Relaxed structures from a DFT study of interstitial B at the coincidence interface of Si-terminated NiSi2(111) with Ta-terminated WC-type TaN(0001)

They can include metastable forms and reference structures, such as a clean host or a free molecule. Learned potentials proposed many of the starting structures, and made any amorphous part.

A periodic cell (BN36Ni35Si70Ta48), relaxed in r2SCAN with the first 45 atoms held:
190
Lattice="9.52 3.2978 0 -7.616 6.5957 0 0 0 26.9676" pbc="T T T"
Si 3.81 4.396 0.139
N -1.902 5.495 21.661
N 4.791 1.666 21.769
N 1.925 2.19 21.811
N -0.964 2.732 21.757
N 6.663 3.867 21.811
N 0.955 4.912 21.769
N -4.764 6.065 21.757
N -7.614 6.595 21.839
N 5.684 6.611 21.769
N 2.842 7.132 21.811
N 0.023 7.69 21.757
N 3.81 4.396 21.869
Ta -2.245 3.911 23.131
Ta -0.358 5.991 23.131
Ta -3.103 6.585 23.131
Ta 6.404 2.234 23.228
Ta 0.64 3.231 23.228
Ta 4.386 7.724 23.228
Ta -1.256 1.156 23.312
Ta -5.983 7.106 23.312
Ta 1.533 8.225 23.312
Ta 3.572 2.708 23.351
Ta 5.392 5.034 23.351
Ta 2.467 5.447 23.351
Si -1.953 3.098 25.421
Si 5.538 3.337 25.393
Si 2.029 3.43 25.393
Si 3.864 6.422 25.393
Si -7.614 6.595 25.382
Si -3.953 6.738 25.421
Si 0.2 6.65 25.421
Ni -1.902 5.495 25.767
Ni 0.037 2.178 26.053
Ni -5.744 5.476 26.053
Ni 0.002 8.833 26.053
Ni 3.757 2.24 26.371
Ni 5.704 5.428 26.371
Ni 1.97 5.52 26.371
Si -3.798 4.416 26.811
Si -0.019 4.393 26.811
Si -1.889 7.677 26.811
Si 1.878 1.098 26.934
Si 7.633 4.372 26.934
Si 1.92 7.719 26.934
Si -1.902 5.495 1.285
Si 0.001 2.194 1.427
Si -5.713 5.497 1.427
Si 0.004 8.793 1.426
Si 3.795 2.217 1.619
Si 1.93 5.497 1.619
Si 5.703 5.471 1.619
Ni -3.797 4.435 2.203
Ni -0.036 4.383 2.205
Ni -1.872 7.667 2.204
Ni 1.866 1.072 2.293
Ni 7.66 4.374 2.292
Ni 1.904 7.74 2.293
Ni 3.81 4.395 2.448
Si -1.913 3.302 3.006
Si 1.872 3.286 3.045
Si 5.742 3.271 3.043
Si -3.795 6.601 3.006
Si 0.003 6.581 3.007
Si 3.819 6.63 3.043
Si -7.614 6.594 3.119
Si -3.801 4.416 4.542
Si -0.016 4.389 4.544
Si -1.886 7.68 4.543
Si 1.891 1.077 4.61
Si 7.645 4.393 4.609
Si 1.896 7.718 4.611
Si 3.81 4.395 4.691
Ni -1.913 3.308 5.318
Ni -3.789 6.598 5.318
Ni -0.002 6.579 5.32
Ni 1.88 3.282 5.356
Ni 5.741 3.28 5.354
Ni 3.811 6.625 5.354
Ni -7.614 6.594 5.473
Si 3.816 2.183 6.099
Si 1.893 5.499 6.099
Si 5.725 5.506 6.099
Si -0.024 2.226 6.155
Si -5.67 5.505 6.154
Si -1.901 5.495 6.152
Si -0.009 8.755 6.156
Si -1.893 3.336 7.67
Si 1.881 3.299 7.68
Si 5.726 3.273 7.679
Si -3.774 6.568 7.67
Si -0.035 6.581 7.671
Si 3.826 6.616 7.679
Si -7.613 6.594 7.771
Ni 3.822 2.166 8.377
Ni 1.875 5.503 8.378
Ni 5.738 5.52 8.378
Ni -0.007 2.257 8.457
Ni -5.652 5.475 8.457
Ni -1.901 5.495 8.462
Ni -0.045 8.754 8.459
Si 3.812 4.396 8.998
Si 1.912 1.098 9.165
Si 7.617 4.401 9.165
Si 1.903 7.691 9.165
Si -3.708 4.407 9.426
Si -0.056 4.474 9.425
Si -1.942 7.603 9.426
Si 3.808 2.145 10.719
Si 1.861 5.522 10.719
Si 5.759 5.519 10.718
Si 0.022 2.266 10.774
Si -5.66 5.44 10.774
Si -0.071 8.775 10.775
Ni 3.809 4.396 11.149
Ni 1.851 1.108 11.409
Ni 7.635 4.341 11.409
Ni 1.941 7.735 11.409
Ni -3.837 4.247 11.861
Ni 0.142 4.441 11.86
Ni -2.016 7.791 11.863
Si -7.615 6.594 12.334
Si -1.671 2.989 12.397
Si 2.101 3.265 12.395
Si 5.641 3.48 12.394
Si 3.683 6.44 12.396
Si -4.189 6.543 12.397
Si 0.149 6.949 12.398
Si -1.902 5.494 12.468
B 3.809 4.395 13.101
Ta 1.606 0.584 14.455
Ta 8.213 4.394 14.455
Ta 1.61 8.21 14.455
Ta 3.486 2.747 14.633
Ta 0.6 3.323 14.569
Ta -2.272 3.863 14.629
Ta -5.034 4.415 14.569
Ta 5.399 4.941 14.631
Ta 2.543 5.5 14.633
Ta -0.304 5.99 14.629
Ta -3.13 6.632 14.629
Ta -1.273 8.75 14.569
N -7.614 6.595 15.93
N 1.89 2.216 16.016
N -0.972 2.727 16.02
N 6.657 3.823 16.015
N -4.765 6.074 16.02
N 2.882 7.148 16.016
N 0.03 7.685 16.019
N 4.782 1.661 16.073
N 3.81 4.396 16.059
N 0.955 4.922 16.074
N -1.902 5.496 16.081
N 5.693 6.605 16.073
Ta 1.581 0.553 17.434
Ta 8.252 4.388 17.434
Ta 1.596 8.248 17.434
Ta 3.489 2.748 17.489
Ta 0.63 3.287 17.465
Ta -2.225 3.841 17.476
Ta -5.081 4.407 17.465
Ta 5.397 4.942 17.489
Ta 2.543 5.498 17.489
Ta -0.308 6.044 17.476
Ta -3.174 6.602 17.476
Ta -1.256 8.793 17.465
N 4.766 1.66 18.913
N 1.905 2.191 18.913
N -0.95 2.73 18.899
N 6.672 3.849 18.913
N 3.81 4.396 18.936
N 0.962 4.936 18.913
N -1.902 5.495 18.893
N -4.773 6.053 18.899
N -7.614 6.595 18.895
N 5.701 6.592 18.913
N 2.853 7.149 18.913
N 0.016 7.703 18.899
Ta -2.227 3.837 20.32
Ta -0.303 6.044 20.32
Ta -3.176 6.606 20.32
Ta 1.584 0.552 20.364
Ta 6.359 2.209 20.354
Ta 3.497 2.752 20.389
Ta 0.641 3.282 20.354
Ta 8.252 4.391 20.363
Ta 5.39 4.947 20.389
Ta 2.543 5.489 20.389
Ta 4.43 7.697 20.354
Ta 1.594 8.246 20.363

A periodic cell (BN36Ni35Si70Ta48), relaxed in r2SCAN with the first 45 atoms held:
190
Lattice="9.52 3.2978 0 -7.616 6.5957 0 0 0 26.9676" pbc="T T T"
Si 3.81 4.396 0.139
N -1.902 5.495 21.661
N 4.791 1.666 21.769
N 1.925 2.19 21.811
N -0.964 2.732 21.757
N 6.663 3.867 21.811
N 0.955 4.912 21.769
N -4.764 6.065 21.757
N -7.614 6.595 21.839
N 5.684 6.611 21.769
N 2.842 7.132 21.811
N 0.023 7.69 21.757
N 3.81 4.396 21.869
Ta -2.245 3.911 23.131
Ta -0.358 5.991 23.131
Ta -3.103 6.585 23.131
Ta 6.404 2.234 23.228
Ta 0.64 3.231 23.228
Ta 4.386 7.724 23.228
Ta -1.256 1.156 23.312
Ta -5.983 7.106 23.312
Ta 1.533 8.225 23.312
Ta 3.572 2.708 23.351
Ta 5.392 5.034 23.351
Ta 2.467 5.447 23.351
Si -1.953 3.098 25.421
Si 5.538 3.337 25.393
Si 2.029 3.43 25.393
Si 3.864 6.422 25.393
Si -7.614 6.595 25.382
Si -3.953 6.738 25.421
Si 0.2 6.65 25.421
Ni -1.902 5.495 25.767
Ni 0.037 2.178 26.053
Ni -5.744 5.476 26.053
Ni 0.002 8.833 26.053
Ni 3.757 2.24 26.371
Ni 5.704 5.428 26.371
Ni 1.97 5.52 26.371
Si -3.798 4.416 26.811
Si -0.019 4.393 26.811
Si -1.889 7.677 26.811
Si 1.878 1.098 26.934
Si 7.633 4.372 26.934
Si 1.92 7.719 26.934
Si -1.908 5.479 1.292
Si -0.005 2.174 1.432
Si -5.718 5.482 1.434
Si 0.001 8.775 1.431
Si 3.795 2.196 1.622
Si 1.918 5.472 1.624
Si 5.696 5.458 1.626
Ni -3.807 4.424 2.224
Ni -0.051 4.353 2.223
Ni -1.871 7.644 2.222
Ni 1.865 1.056 2.296
Ni 7.65 4.352 2.293
Ni 1.899 7.713 2.297
Ni 3.802 4.373 2.447
Si -1.932 3.272 3.032
Si 0.004 6.549 3.029
Si -3.8 6.589 3.035
Si 5.731 3.25 3.055
Si 1.868 3.265 3.059
Si 3.812 6.603 3.058
Si 1.902 9.868 3.109
Si 1.885 1.051 4.619
Si -0.044 4.335 4.57
Si 7.626 4.348 4.615
Si -3.817 4.39 4.572
Si -1.882 7.636 4.569
Si 1.894 7.668 4.619
Si 3.799 4.354 4.694
Ni -1.96 3.245 5.357
Ni 5.722 3.238 5.367
Ni 1.869 3.254 5.374
Ni 0.01 6.514 5.353
Ni -3.796 6.589 5.365
Ni 3.807 6.572 5.373
Ni 1.902 9.852 5.452
Si -0.018 8.712 6.135
Si -0.038 2.184 6.15
Si 3.797 2.173 6.161
Si -1.914 5.44 6.158
Si 1.907 5.447 6.172
Si 5.685 5.438 6.183
Si -5.683 5.454 6.15
Si -1.952 3.241 7.714
Si 5.688 3.225 7.705
Si 1.868 3.266 7.713
Si -3.786 6.532 7.714
Si -0.032 6.495 7.702
Si 3.815 6.529 7.717
Si 1.888 9.828 7.744
Ni -0.027 2.188 8.437
Ni -5.671 5.4 8.436
Ni -1.92 5.406 8.45
Ni -0.061 8.691 8.41
Ni 3.791 2.172 8.47
Ni 1.897 5.432 8.491
Ni 5.659 5.407 8.508
Si 1.873 1.014 9.138
Si 7.603 4.323 9.167
Si 1.873 7.656 9.155
Si -1.946 7.547 9.341
Si -3.725 4.298 9.449
Si 3.768 4.343 9.369
Si -0.066 4.4 9.432
Si 0.036 2.197 10.749
Si -5.658 5.351 10.734
Si -0.068 8.736 10.725
Si 3.739 2.097 10.759
Si 1.846 5.495 10.833
Si 5.677 5.347 10.923
Ni 1.852 0.97 11.372
Ni 7.725 4.303 11.384
Ni 1.914 7.743 11.376
Ni -2.014 7.577 11.643
Ni 3.617 4.367 11.713
Ni 0.117 4.362 11.819
Ni -3.832 4.157 11.854
Si 0.159 6.849 12.334
Si 1.94 9.832 12.322
Si -1.698 2.967 12.365
Si -4.183 6.404 12.376
Si 3.613 6.597 12.429
Si 1.916 2.955 12.474
Si -1.896 5.429 12.455
Si 5.066 2.959 12.601
B 6.734 3.84 13.022
Ta 1.624 0.597 14.421
Ta 1.639 8.192 14.434
Ta 8.242 4.402 14.489
Ta 5.364 4.968 14.542
Ta 3.49 2.798 14.645
Ta 0.585 3.329 14.593
Ta -2.274 3.871 14.628
Ta -5.025 4.43 14.568
Ta 2.538 5.458 14.564
Ta -0.295 5.999 14.618
Ta -3.12 6.651 14.609
Ta -1.223 8.776 14.596
N -7.595 6.586 15.941
N 1.879 2.213 16.01
N -0.98 2.745 16.037
N 6.662 3.852 16
N -4.75 6.087 16.006
N 2.878 7.138 15.979
N 0.035 7.688 16.023
N 4.769 1.685 16.058
N 3.808 4.416 16.054
N 0.966 4.943 16.067
N -1.906 5.506 16.068
N 5.698 6.592 16.055
Ta 1.583 0.557 17.427
Ta -1.265 1.095 17.439
Ta 1.603 8.252 17.425
Ta 6.362 2.206 17.466
Ta 3.49 2.758 17.484
Ta 0.63 3.295 17.468
Ta -2.225 3.848 17.471
Ta -5.078 4.409 17.453
Ta 5.396 4.952 17.471
Ta 2.545 5.504 17.472
Ta -0.307 6.052 17.47
Ta -3.174 6.61 17.466
N 4.765 1.666 18.908
N 1.907 2.196 18.91
N -0.95 2.737 18.9
N 6.67 3.856 18.909
N 3.811 4.404 18.928
N 0.965 4.944 18.907
N -1.902 5.502 18.889
N -4.77 6.056 18.892
N -7.61 6.597 18.894
N 5.701 6.595 18.906
N 2.855 7.151 18.905
N 0.018 7.707 18.896
Ta -2.227 3.84 20.318
Ta -0.303 6.046 20.318
Ta -3.175 6.608 20.317
Ta 4.431 7.699 20.349
Ta 1.586 0.554 20.361
Ta 6.359 2.212 20.352
Ta 3.498 2.756 20.386
Ta 0.642 3.286 20.353
Ta 8.252 4.393 20.363
Ta 5.39 4.95 20.384
Ta 2.544 5.492 20.384
Ta 1.595 8.247 20.361

A slab (BN36Ni35Si70Ta48), relaxed in r2SCAN with the first 45 atoms held:
190
Lattice="9.52 3.2978 0 -7.616 6.5957 0 0 0 37.73" pbc="T T F"
N -1.901 5.497 13.609
N 4.792 1.668 13.718
N -0.963 2.733 13.705
N 0.956 4.913 13.718
N -4.764 6.067 13.705
N 5.685 6.612 13.718
N 0.023 7.691 13.705
N 0.003 0 13.788
N 1.926 2.192 13.76
N 6.664 3.868 13.76
N 3.811 4.398 13.818
N 2.843 7.133 13.76
Ta -2.244 3.912 15.079
Ta -0.357 5.992 15.079
Ta -3.102 6.586 15.079
Ta 6.405 2.235 15.177
Ta 0.641 3.232 15.177
Ta 4.386 7.726 15.177
Ta -1.255 1.158 15.26
Ta 3.573 2.709 15.299
Ta 5.392 5.036 15.299
Ta 2.468 5.448 15.299
Ta -5.982 7.107 15.26
Ta 1.534 8.226 15.26
Si 0.003 0 17.331
Si 5.538 3.339 17.341
Si 2.03 3.431 17.341
Si 3.864 6.423 17.341
Si -1.952 3.1 17.37
Si -3.952 6.74 17.37
Si 0.2 6.652 17.37
Ni -1.901 5.497 17.716
Ni 0.037 2.179 18.001
Ni -5.744 5.477 18.001
Ni 0.003 8.835 18.001
Ni 3.757 2.242 18.319
Ni 5.705 5.429 18.319
Ni 1.97 5.522 18.319
Si -3.797 4.417 18.76
Si -0.018 4.395 18.76
Si -1.888 7.679 18.76
Si 1.878 1.1 18.882
Si 7.633 4.373 18.882
Si 1.921 7.72 18.882
Si 3.811 4.398 19.055
B 2.226 3.849 5.15
Ta 3.525 2.722 6.494
Ta 0.597 3.284 6.489
Ta -2.225 3.841 6.503
Ta -5.078 4.405 6.51
Ta 8.245 4.398 6.512
Ta 5.428 4.957 6.507
Ta 2.55 5.54 6.494
Ta -0.339 6.069 6.496
Ta -3.164 6.596 6.503
Ta -6.034 7.114 6.505
Ta 1.595 8.252 6.512
Ta -1.264 8.789 6.509
N 1.907 2.195 7.965
N -0.97 2.739 7.979
N -3.802 3.297 7.974
N 6.671 3.853 7.979
N 3.815 4.4 7.968
N 0.954 4.949 7.96
N -1.905 5.502 7.965
N -4.762 6.042 7.973
N 2.862 7.168 7.985
N -0.001 7.701 7.973
N -2.836 8.234 7.98
N 1.907 9.888 7.979
Ta 1.589 0.554 9.402
Ta -1.265 1.098 9.407
Ta 6.35 2.204 9.401
Ta 3.493 2.752 9.402
Ta 0.641 3.297 9.392
Ta -2.219 3.848 9.388
Ta -5.076 4.396 9.401
Ta 5.393 4.946 9.406
Ta 2.542 5.494 9.402
Ta -0.31 6.045 9.383
Ta -3.174 6.599 9.388
Ta 1.589 8.245 9.407
N 4.763 1.66 10.844
N -0.947 2.743 10.842
N 0.964 4.941 10.84
N -1.901 5.498 10.819
N -4.765 6.049 10.842
N 5.706 6.592 10.844
N 0.007 7.7 10.842
N 0.004 0.001 10.861
N 1.912 2.2 10.854
N 6.666 3.854 10.858
N 3.809 4.397 10.865
N 2.854 7.141 10.858
Ta 1.588 0.555 12.315
Ta 6.357 2.21 12.297
Ta 3.499 2.755 12.326
Ta 0.643 3.287 12.294
Ta -2.225 3.84 12.258
Ta 8.251 4.394 12.316
Ta 5.39 4.949 12.328
Ta 2.543 5.489 12.326
Ta -0.304 6.044 12.256
Ta -3.174 6.607 12.258
Ta 4.433 7.697 12.297
Ta 1.594 8.244 12.316
Si -1.9 5.497 20.214
Si 0.002 2.197 20.357
Si -5.709 5.499 20.357
Si 0.007 8.795 20.357
Si 3.803 2.221 20.546
Si 1.931 5.493 20.546
Si 5.7 5.478 20.546
Ni -3.797 4.439 21.149
Ni -0.037 4.382 21.149
Ni -1.867 7.668 21.148
Ni 1.874 1.079 21.218
Ni 7.652 4.379 21.218
Ni 1.907 7.733 21.219
Ni 3.811 4.396 21.387
Si -1.917 3.3 21.97
Si 1.873 3.287 21.998
Si 5.74 3.273 21.998
Si -7.614 6.596 22.035
Si -3.795 6.608 21.968
Si 0.008 6.58 21.969
Si 3.819 6.629 21.998
Si 1.894 1.087 23.548
Si -3.799 4.422 23.506
Si -0.021 4.39 23.506
Si 7.638 4.393 23.548
Si -1.882 7.678 23.505
Si 1.902 7.713 23.549
Si 3.811 4.398 23.643
Ni -1.919 3.298 24.311
Ni 1.874 3.288 24.328
Ni 5.739 3.275 24.328
Ni -3.798 6.612 24.311
Ni 0.012 6.581 24.311
Ni 3.817 6.629 24.329
Ni 0.002 0.001 24.372
Si -0.02 2.201 25.125
Si 3.805 2.204 25.103
Si -5.701 5.514 25.125
Si -1.904 5.497 25.1
Si 1.909 5.497 25.104
Si 5.71 5.492 25.104
Si 0.009 8.777 25.125
Si -1.908 3.299 26.649
Si -3.805 6.599 26.649
Si 0.001 6.591 26.649
Si 0 0 26.684
Si 1.892 3.295 26.662
Si 5.721 3.288 26.661
Si 3.812 6.608 26.662
Ni 3.805 2.201 27.433
Ni -1.904 5.496 27.432
Ni 1.907 5.498 27.433
Ni 5.711 5.492 27.433
Ni -0.011 2.202 27.454
Ni -5.703 5.504 27.453
Ni 0.003 8.782 27.454
Si 1.901 1.105 28.228
Si -3.805 4.394 28.224
Si -0.001 4.4 28.224
Si 3.807 4.396 28.22
Si 7.612 4.39 28.228
Si -1.908 7.691 28.224
Si 1.911 7.693 28.228
Si -0.001 2.196 29.816
Si 3.81 2.194 29.805
Si -5.705 5.495 29.815
Si -1.901 5.492 29.804
Si 1.907 5.493 29.804
Si 5.716 5.491 29.804
Si 0.004 8.786 29.815
Ni 1.906 1.099 30.512
Ni -3.803 4.391 30.507
Ni 0.003 4.397 30.508
Ni 3.811 4.393 30.504
Ni 7.617 4.391 30.512
Ni -1.904 7.689 30.507
Ni 1.911 7.69 30.511
Si -1.9 3.294 31.224
Si 1.907 3.298 31.22
Si 5.712 3.292 31.219
Si -7.613 6.592 31.224
Si -3.806 6.591 31.224
Si 0.003 6.594 31.224
Si 3.814 6.59 31.218

A slab (BN36Ni35Si70Ta48), relaxed in r2SCAN with the first 45 atoms held:
190
Lattice="9.52 3.2978 0 -7.616 6.5957 0 0 0 37.73" pbc="T T F"
N -1.901 5.497 13.609
N 4.792 1.668 13.718
N -0.963 2.733 13.705
N 0.956 4.913 13.718
N -4.764 6.067 13.705
N 5.685 6.612 13.718
N 0.023 7.691 13.705
N 0.003 0 13.788
N 1.926 2.192 13.76
N 6.664 3.868 13.76
N 3.811 4.398 13.818
N 2.843 7.133 13.76
Ta -2.244 3.912 15.079
Ta -0.357 5.992 15.079
Ta -3.102 6.586 15.079
Ta 6.405 2.235 15.177
Ta 0.641 3.232 15.177
Ta 4.386 7.726 15.177
Ta -1.255 1.158 15.26
Ta 3.573 2.709 15.299
Ta 5.392 5.036 15.299
Ta 2.468 5.448 15.299
Ta -5.982 7.107 15.26
Ta 1.534 8.226 15.26
Si 0.003 0 17.331
Si 5.538 3.339 17.341
Si 2.03 3.431 17.341
Si 3.864 6.423 17.341
Si -1.952 3.1 17.37
Si -3.952 6.74 17.37
Si 0.2 6.652 17.37
Ni -1.901 5.497 17.716
Ni 0.037 2.179 18.001
Ni -5.744 5.477 18.001
Ni 0.003 8.835 18.001
Ni 3.757 2.242 18.319
Ni 5.705 5.429 18.319
Ni 1.97 5.522 18.319
Si -3.797 4.417 18.76
Si -0.018 4.395 18.76
Si -1.888 7.679 18.76
Si 1.878 1.1 18.882
Si 7.633 4.373 18.882
Si 1.921 7.72 18.882
Si 3.811 4.398 19.055
B 0.003 0.001 5.089
Ta 1.615 0.561 6.468
Ta -1.288 1.118 6.467
Ta 6.387 2.215 6.508
Ta 3.524 2.757 6.516
Ta 0.631 3.26 6.508
Ta -2.246 3.865 6.504
Ta -5.106 4.424 6.507
Ta 5.375 4.97 6.516
Ta 2.533 5.468 6.516
Ta -0.314 6.015 6.504
Ta -3.143 6.612 6.504
Ta 1.585 8.219 6.468
N 0.003 0.001 7.977
N 4.776 1.658 7.973
N 1.916 2.215 7.989
N -0.949 2.764 7.982
N 6.649 3.849 7.989
N 3.811 4.398 7.99
N 0.955 4.932 7.974
N -1.901 5.497 7.972
N -4.745 6.04 7.982
N 5.701 6.604 7.973
N 2.868 7.131 7.989
N -0.01 7.689 7.982
Ta 1.589 0.551 9.391
Ta -1.267 1.099 9.391
Ta 6.352 2.203 9.398
Ta 3.496 2.751 9.41
Ta 0.639 3.295 9.398
Ta -2.222 3.847 9.387
Ta -5.079 4.399 9.398
Ta 5.395 4.949 9.41
Ta 2.542 5.495 9.41
Ta -0.312 6.045 9.387
Ta -3.17 6.6 9.387
Ta 1.59 8.246 9.391
N 4.767 1.66 10.849
N -0.949 2.74 10.843
N 0.962 4.939 10.849
N -1.901 5.497 10.822
N -4.765 6.051 10.843
N 5.703 6.595 10.849
N 0.01 7.7 10.843
N 0.003 0.001 10.854
N 1.912 2.196 10.859
N 6.667 3.855 10.859
N 3.811 4.398 10.872
N 2.853 7.144 10.859
Ta 1.587 0.554 12.311
Ta 6.358 2.21 12.295
Ta 3.499 2.755 12.328
Ta 0.643 3.286 12.295
Ta -2.226 3.84 12.256
Ta 8.251 4.394 12.311
Ta 5.39 4.95 12.328
Ta 2.543 5.49 12.328
Ta -0.304 6.044 12.257
Ta -3.174 6.607 12.257
Ta 4.432 7.698 12.295
Ta 1.593 8.245 12.311
Si -1.899 5.497 20.214
Si 0.004 2.197 20.357
Si -5.708 5.5 20.357
Si 0.008 8.795 20.357
Si 3.805 2.222 20.546
Si 1.933 5.494 20.546
Si 5.702 5.479 20.546
Ni -3.795 4.44 21.148
Ni -0.035 4.383 21.149
Ni -1.865 7.668 21.148
Ni 1.876 1.08 21.218
Ni 7.654 4.379 21.218
Ni 1.909 7.733 21.219
Ni 3.813 4.397 21.387
Si -1.914 3.301 21.969
Si 1.875 3.288 21.997
Si 5.743 3.274 21.997
Si -7.611 6.596 22.035
Si -3.792 6.608 21.968
Si 0.011 6.581 21.969
Si 3.822 6.63 21.998
Si 1.898 1.087 23.547
Si -3.795 4.423 23.505
Si -0.017 4.391 23.505
Si 7.642 4.394 23.548
Si -1.878 7.679 23.504
Si 1.907 7.715 23.549
Si 3.815 4.399 23.643
Ni -1.915 3.299 24.311
Ni 1.878 3.289 24.327
Ni 5.744 3.277 24.327
Ni -3.794 6.613 24.31
Ni 0.016 6.582 24.311
Ni 3.822 6.63 24.328
Ni 0.007 0.002 24.372
Si -0.015 2.202 25.124
Si 3.81 2.205 25.102
Si -5.696 5.515 25.124
Si -1.899 5.499 25.099
Si 1.914 5.498 25.103
Si 5.715 5.494 25.103
Si 0.013 8.778 25.124
Si -1.902 3.3 26.648
Si -3.799 6.601 26.648
Si 0.007 6.593 26.648
Si 0.006 0.002 26.683
Si 1.897 3.296 26.661
Si 5.727 3.29 26.661
Si 3.817 6.609 26.661
Ni 3.811 2.202 27.432
Ni -1.898 5.498 27.43
Ni 1.913 5.499 27.432
Ni 5.717 5.493 27.432
Ni -0.005 2.203 27.453
Ni -5.697 5.506 27.453
Ni 0.009 8.784 27.453
Si 1.907 1.106 28.227
Si -3.798 4.396 28.223
Si 0.005 4.402 28.223
Si 3.813 4.398 28.219
Si 7.618 4.392 28.227
Si -1.902 7.693 28.222
Si 1.917 7.695 28.227
Si 0.005 2.198 29.814
Si 3.816 2.196 29.803
Si -5.699 5.497 29.814
Si -1.895 5.494 29.803
Si 1.914 5.495 29.803
Si 5.722 5.493 29.803
Si 0.01 8.787 29.814
Ni 1.912 1.1 30.51
Ni -3.796 4.393 30.506
Ni 0.009 4.398 30.506
Ni 3.817 4.394 30.502
Ni 7.623 4.392 30.51
Ni -1.898 7.691 30.505
Ni 1.917 7.692 30.509
Si -1.893 3.296 31.222
Si 1.914 3.3 31.218
Si 5.719 3.294 31.218
Si -7.606 6.594 31.223
Si -3.799 6.593 31.223
Si 0.009 6.596 31.222
Si 3.821 6.592 31.217
